Calculated properties

- a-InGaZnO₄ (low density, 5.24 g/cc), O atom (bonded to 1 In, 1 Ga and 1 Zn at 1.77 to 2.11 Å), defect-free, quenched sample 7: LAK on r2SCAN geometries (remark: such values missed their lab check; a learned potential made the glass) quadrupole coupling C_Q of ¹⁷O 4.42 MHz
- amorphous oxide of In and Ga in the atomic ratio 3:1, O atom (neighbours In at 2.08 Å (which has 5 O), In at 2.17 Å (5 O), In at 2.20 Å (6 O), In at 2.43 Å (6 O); 2.42 Å from the defect) at interstitial H (charge -1; as H on metal; nearest metals In at 1.8 Å, In at 1.9 Å, Ga at 2.8 Å, Ga at 3.0 Å and Ga at 3.7 Å): LAK on r2SCAN geometries (remark: such values missed their lab check; a learned potential made the glass; usually not the lowest form at this charge) quadrupole coupling C_Q of ¹⁷O 2.82 MHz, field-gradient asymmetry η 0.67